DFT results

According to DFT (r2SCAN), a free-standing 2.95 nm thick (110) film of AlRu (space group Pm-3m) (14 atomic layers thick, top surface covered by an ordered nitrogen overlayer at 7.9 atoms nm⁻²) (remark: magnetic here, unlike the bulk, perhaps spuriously; functionals differ widely on its moments) has a highest atom-resolved magnetic moment of 0.34 Bohr magnetons, a lowest site magnetic moment (largest moment taken as positive) of -0.02 Bohr magnetons and a net total of the atom-resolved magnetic moments (29-atom cell) of 0.37 Bohr magnetons.

According to r2SCAN on rescaled PBEsol geometries, a free-standing 0.64 nm diameter [111] nanowire of CoAl (space group Pm-3m) (14 atoms per repeat, as Al7Co7) has a highest atom-resolved magnetic moment of 1.21 Bohr magnetons, a lowest site magnetic moment (largest moment taken as positive) of -0.50 Bohr magnetons and a net total of the atom-resolved magnetic moments (14-atom cell) of 6.48 Bohr magnetons.

According to RPBE on rescaled r2SCAN geometries, a free-standing 0.78 nm diameter [110] nanowire of RuSi (space group Pm-3m) (wire stoichiometry Ru8Si8, 16 atoms in the 1D unit cell) has a highest atom-resolved magnetic moment of 0.21 Bohr magnetons, a lowest site magnetic moment (largest moment taken as positive) of -0.01 Bohr magnetons and a net total of the atom-resolved magnetic moments (16-atom cell) of 1.14 Bohr magnetons.

At the RPBE on rescaled r2SCAN geometries level, a free-standing 0.48 nm diameter [0001] nanowire of VSi2 (space group P6222) (9 atoms per repeat, as V3Si6) (remark: partly reconstructed from the ideal cut; functionals differ widely on its moments) shows a highest atom-resolved magnetic moment of 1.15 Bohr magnetons, a lowest site magnetic moment (largest moment taken as positive) of -0.45 Bohr magnetons and a net total of the atom-resolved magnetic moments (9-atom cell) of 0.28 Bohr magnetons.

According to DFT (r2SCAN), cleavage on the (111) plane of TiAl (space group P4/mmm) (L10 structure, cut between atomic planes 2.31 Å apart, with Ti and Al outermost on both sides) (remark: r2SCAN probably overstates the clean faces' magnetism) has a max. atomic magnetic moment (rigid opening displacement δ = 0.45 Å) of 0.66 Bohr magnetons, a max. atomic magnetic moment (rigid opening displacement δ = 0.6 Å) of 0.69 Bohr magnetons, a max. atomic magnetic moment (rigid opening displacement δ = 0.65 Å) of 0.70 Bohr magnetons, a max. atomic magnetic moment (rigid opening displacement δ = 0.8 Å) of 0.72 Bohr magnetons, a max. atomic magnetic moment (rigid opening displacement δ = 1.05 Å) of 0.78 Bohr magnetons and a max. atomic magnetic moment (rigid opening displacement δ = 1.4 Å) of 0.90 Bohr magnetons.

At the PBEsol on rescaled r2SCAN geometries level, a free-standing 0.92 nm diameter [111] nanowire of Ir (space group Fm-3m) (31 atoms per repeat) (remark: a lower magnetic state may have been missed; functionals differ widely on its moments) shows a highest atom-resolved magnetic moment of 0.28 Bohr magnetons, a lowest site magnetic moment (largest moment taken as positive) of -0.01 Bohr magnetons and a net total of the atom-resolved magnetic moments (31-atom cell) of 3.95 Bohr magnetons.

At the RPBE on rescaled r2SCAN geometries level, a free-standing 0.49 nm diameter [111] nanowire of Nb (space group Im-3m) (3-atom repeat unit) (remark: functionals differ widely on its moments) shows a highest atom-resolved magnetic moment of 0.00 Bohr magnetons.

According to RPBE on rescaled r2SCAN geometries, a free-standing 1 nm diameter [110] nanowire of CoSi (space group P213) (wire stoichiometry Co23Si23, 46 atoms in the 1D unit cell) (remark: a lower magnetic state may have been missed) has a highest atom-resolved magnetic moment of 1.30 Bohr magnetons, a lowest site magnetic moment (largest moment taken as positive) of -0.50 Bohr magnetons and a net total of the atom-resolved magnetic moments (46-atom cell) of 7.88 Bohr magnetons.

According to DFT (r2SCAN), cleavage through a sheet of Mg on Si sites in the (111) plane of Si (space group Fd-3m) (Mg coverage 1.95 atoms nm⁻² or 1 per 4 primitive 1×1 cells, no net cell charge, cleavage through a 2.36 Å interlayer gap) has a max. atomic magnetic moment (rigid opening displacement δ = 1.4 Å) of 0.13 Bohr magnetons, a max. atomic magnetic moment (rigid opening displacement δ = 2.2 Å) of 0.24 Bohr magnetons and a maximum local magnetic moment at large rigid separation of 0.26 Bohr magnetons.

According to r2SCAN on rescaled PBEsol geometries, a free-standing 0.46 nm diameter [2-1-10] nanowire of Co (space group P63/mmc) (4-atom repeat unit) has a highest atom-resolved magnetic moment of 1.99 Bohr magnetons, a lowest site magnetic moment (largest moment taken as positive) of 1.98 Bohr magnetons and a net total of the atom-resolved magnetic moments (4-atom cell) of 7.94 Bohr magnetons.

According to DFT (r2SCAN), a free-standing 1.51 nm diameter [2-1-10] nanowire of Ru (space group P63/mmc) (36 atoms per repeat) (remark: magnetic here, unlike the bulk, perhaps spuriously; functionals differ widely on its moments; its moments gain little, and may vanish with more k-points) has a highest atom-resolved magnetic moment of 0.53 Bohr magnetons, a lowest site magnetic moment (largest moment taken as positive) of -0.50 Bohr magnetons and a net total of the atom-resolved magnetic moments (36-atom cell) of 0.16 Bohr magnetons.

According to RPBE on rescaled r2SCAN geometries, a free-standing 0.65 nm thick (110) film of ZrN (space group Fm-3m) (4 monolayers) (remark: functionals differ widely on its moments) has a highest atom-resolved magnetic moment of 0.26 Bohr magnetons, a lowest site magnetic moment (largest moment taken as positive) of -0.02 Bohr magnetons and a net total of the atom-resolved magnetic moments (8-atom cell) of 0.50 Bohr magnetons.

At the RPBE on rescaled r2SCAN geometries level, a free-standing 1.19 nm thick (10-10) film of Os (space group P63/mmc) (10 atomic layers thick, outermost Os layer on each side 0.79 Å from the subsurface layer before relaxation) (remark: functionals differ widely on its moments) shows a highest atom-resolved magnetic moment of 0.11 Bohr magnetons, a lowest site magnetic moment (largest moment taken as positive) of 0.00 Bohr magnetons and a net total of the atom-resolved magnetic moments (10-atom cell) of 0.22 Bohr magnetons.

At the DFT (r2SCAN) level, cleavage on the (10-11) plane of SiO2 (space group P3121) (low-quartz structure, puckered cut whose two faces mesh to a depth of 0.76 Å, O atoms topmost on each) (remark: the electronic state may change as the cut opens; this cut was chosen for its relaxed work, and a flat one may break fewer bonds; the indices depend on the axes' setting, which may be turned 180° about c from the usual one) shows a max. atomic magnetic moment (rigid opening displacement δ = 1.9 Å) of 0.36 Bohr magnetons, a max. atomic magnetic moment (rigid opening displacement δ = 2.6 Å) of 0.48 Bohr magnetons, a max. atomic magnetic moment (rigid opening displacement δ = 3.6 Å) of 0.42 Bohr magnetons and a maximum local magnetic moment at large rigid separation of 0.53 Bohr magnetons.

At the DFT (r2SCAN) level, a free-standing 0.45 nm thick (100) film of AlRh (space group Pm-3m) (3-layer slab, Al-terminated on both sides) (remark: the relaxation wasn't fully converged; magnetic here, unlike the bulk, perhaps spuriously; functionals differ widely on its moments) shows a highest atom-resolved magnetic moment of 0.44 Bohr magnetons, a lowest site magnetic moment (largest moment taken as positive) of 0.08 Bohr magnetons and a net total of the atom-resolved magnetic moments (3-atom cell) of 0.60 Bohr magnetons.

According to DFT (r2SCAN), a free-standing 0.85 nm diameter [010] nanowire of TiSi (space group Pnma) (wire stoichiometry Ti7Si7, 14 atoms in the 1D unit cell) (remark: magnetic here, unlike the bulk, perhaps spuriously) has a highest atom-resolved magnetic moment of 1.51 Bohr magnetons, a lowest site magnetic moment (largest moment taken as positive) of -0.04 Bohr magnetons and a net total of the atom-resolved magnetic moments (14-atom cell) of 3.99 Bohr magnetons.

At the DFT (r2SCAN) level, a free-standing 1.76 nm thick (111) film of Rh (space group Fm-3m) (8 atomic layers thick, top surface covered by an ordered nitrogen overlayer at 8 atoms nm⁻²) (remark: magnetic here, unlike the bulk, perhaps spuriously; functionals differ widely on its moments; the adsorbed layer is unstable against desorbing as molecules) shows a highest atom-resolved magnetic moment of 0.32 Bohr magnetons, a lowest site magnetic moment (largest moment taken as positive) of -0.05 Bohr magnetons and a net total of the atom-resolved magnetic moments (17-atom cell) of 0.73 Bohr magnetons.

At the DFT (r2SCAN) level, a free-standing 0.76 nm diameter [0001] nanowire of MoP (space group P-6m2) (wire stoichiometry Mo5P5, 10 atoms in the 1D unit cell) (remark: magnetic here, unlike the bulk, perhaps spuriously; functionals differ widely on its moments; another spin state competes) shows a highest atom-resolved magnetic moment of 0.24 Bohr magnetons, a lowest site magnetic moment (largest moment taken as positive) of -0.01 Bohr magnetons and a net total of the atom-resolved magnetic moments (10-atom cell) of 0.41 Bohr magnetons.

According to DFT (r2SCAN), cleavage through a sheet of Cr on Al sites in the (111) plane of Al (space group Fm-3m) (3.63 Cr per nm² or 1 per 4 primitive cells of the plane, neutral cell, cut between atomic planes 2.30 Å apart) has a max. atomic magnetic moment (rigid opening displacement δ = 0.25 Å) of 2.97 Bohr magnetons, a max. atomic magnetic moment (rigid opening displacement δ = 0.45 Å) of 3.02 Bohr magnetons, a max. atomic magnetic moment (rigid opening displacement δ = 0.5 Å) of 3.04 Bohr magnetons, a max. atomic magnetic moment (rigid opening displacement δ = 0.65 Å) of 3.06 Bohr magnetons, a max. atomic magnetic moment (rigid opening displacement δ = 0.9 Å) of 3.10 Bohr magnetons and a max. atomic magnetic moment (rigid opening displacement δ = 1.4 Å) of 3.14 Bohr magnetons.

At the PBEsol on rescaled r2SCAN geometries level, a free-standing 0.73 nm thick (11-20) film of WC (space group P-6m2) (5 monolayers) (remark: functionals differ widely on its moments) shows a highest atom-resolved magnetic moment of 0.00 Bohr magnetons.

At the RPBE on rescaled r2SCAN geometries level, a free-standing 0.65 nm thick (112) film of TaP (space group I41md) (thickness: 6 atomic layers, surfaces: nonequivalent, top termination: Ta) (remark: functionals differ widely on its moments) shows a highest atom-resolved magnetic moment of 0.13 Bohr magnetons, a lowest site magnetic moment (largest moment taken as positive) of 0.00 Bohr magnetons and a net total of the atom-resolved magnetic moments (12-atom cell) of 0.26 Bohr magnetons.

According to DFT (r2SCAN), a free-standing 0.44 nm thick (100) film of Ru2Si (space group Pnma) (slab of 10 atomic layers cleaved to leave Ru 0.18 Å above the underlying Si plane on each face) (remark: magnetic here, unlike the bulk, perhaps spuriously; functionals differ widely on its moments; a lower magnetic state may have been missed) has a highest atom-resolved magnetic moment of 0.38 Bohr magnetons, a lowest site magnetic moment (largest moment taken as positive) of -0.02 Bohr magnetons and a net total of the atom-resolved magnetic moments (10-atom cell) of 1.62 Bohr magnetons.

At the PBEsol on rescaled r2SCAN geometries level, a free-standing 1.07 nm thick (001) film of TiSi2 (space group Fddd) (5-atomic-layer slab, axes chosen so that a < b < c) (remark: functionals differ widely on its moments) shows a highest atom-resolved magnetic moment of 0.00 Bohr magnetons.

At the DFT (r2SCAN) level, a free-standing 0.42 nm diameter [110] nanowire of NbP (space group I41md) (wire stoichiometry Nb2P2, 4 atoms in the 1D unit cell) (remark: the relaxation wasn't fully converged; magnetic here, unlike the bulk, perhaps spuriously) shows a highest atom-resolved magnetic moment of 1.16 Bohr magnetons, a lowest site magnetic moment (largest moment taken as positive) of -0.74 Bohr magnetons and a net total of the atom-resolved magnetic moments (4-atom cell) of 0.41 Bohr magnetons.